Computed values

r2SCAN-D4//ωB97X-D3(BJ) run on the gas-phase dissociative ionization e⁻ + SnH3(vinyl) → SnH2(vinyl)⁺ + H + 2 e⁻ (remark: not checked against measurements) finished: thermochemical onset at 0 K = 10.15 eV
r2SCAN with HSE06 band edges run on B3 aluminum phosphide, interstitial W atom (remark: a lower state may be missing) finished: lowest charge state that is stable = 0.00 e
DFT (r2SCAN) run on adsorbed Ru atom on hcp-Ru(10-12), ideal cut, lowest-energy termination (remark: this method missed its lab check; uses lower magnetic states in which it wasn't relaxed) finished: migration barrier parallel to [010] = 0.93 eV, activation energy for diffusion parallel to [010] (sum of formation and migration energies) = 1.24 eV, migration energy perpendicular to [010] = 1.87 eV, Ea (E_f + Em) for diffusion across [010] = 2.18 eV
PBEsol ΔSCF on r2SCAN geometries run on monoclinic InGaZnO4 (IGZO) in No. 10, missing O atom complexed with N at the O position, Ga and Zn ordered in rows, charge -1, on the O site with 2 Ga at 1.88 to 2.15 Å and 2 Zn at 1.97 Å and the O site with 2 Ga at 1.90 Å and 2 Zn at 1.99 to 2.34 Å, atom: N with 2 Ga at 1.86 to 1.90 Å and 2 Zn at 1.95 to 2.03 Å, part of the defect (remark: such values missed their lab check) finished: N 1s BE shift referenced to the nitrogen-on-oxygen defect with charge -1 = 0.33 eV
r2SCAN+rVV10 run on gaseous triisopropoxyborane (B(OiPr)3), C atom (bonded to H, O and 2 C; one of 3 alike), isolated molecule finished: bonded C–H distance = 1.09 Å, bonded C–O distance = 1.44 Å, smallest bond length d(C–C) = 1.51 Å, longest C–C bond length = 1.52 Å
hybrid DFT (HSE06) run on tetragonal ZrSiO4 (zirconium silicate) in No. 141, interstitial H atom, in its lowest form at each charge (remark: not checked against measurements) finished: change in defect formation energy at -1.5% volumetric strain under hydrostatic deformation, charge state +1, Fermi level at the VBM = 39 meV, change in defect formation energy at +1.5% volumetric strain under hydrostatic deformation, charge state +1, Fermi level at the VBM = -39 meV, ΔE_form (-2% biaxial strain, (001) plane, q = +1, EF at VBM) = 75 meV, ΔE_form (+2% biaxial strain, (001) plane, q = +1, EF at VBM) = -58 meV, ΔE_form (-1% strain, uniaxial stress ∥ [100], q = +1, EF at VBM, most stable orientation) = -15 meV, ΔE_form (+1% strain, uniaxial stress ∥ [100], q = +1, EF at VBM, most stable orientation) = -50 meV
PBE0-D3(BJ)//ωB97X-D3(BJ) run on gas-phase ion-pair process e + S2F2 → SF⁺ + SF⁻ + e, parent molecule: disulfur difluoride (remark: not checked against measurements) finished: thermochemical onset at 0 K = 11.37 eV
HSE06-D3(BJ)//r2SCAN+rVV10 run on InF3 surface with (01-12) orientation, reaction In(HCOO)* + F* + HCOOH(g) → In(HCOO)2* + HF(g) at a top In atom (originally bonded to 6 F), 1.17 nm² cell (remark: not checked against measurements; a state may be metastable) finished: ΔE of ligand uptake = -0.08 eV